DFT results

amorphous Ge26As5Sb13Se56 (at.%) | r2SCAN with HSE06's shift (remark: a learned potential made the glass; this method failed a lab check: Tauc gap, between like materials) | theoretical Tauc-plot optical bandgap: 1.26 eV
amorphous Ge31Se48S21 | r2SCAN with HSE06's shift (remark: a learned potential made the glass; this method failed a lab check: Tauc gap, between like materials) | theoretical Tauc-plot optical bandgap: 1.68 eV
amorphous Sr51Si49 oxynitride with 17% N | DFT (r2SCAN) (remark: a learned potential made the glass) | theoretical bandgap energy with band tails included: 3.12 eV
amorphous Al0.77Hf0.23O0.66N0.64 | r2SCAN with HSE06's shift (remark: a learned potential made the glass) | theoretical Tauc-plot optical bandgap: 3.75 eV | refractive index n at λ = 633 nm: 2.055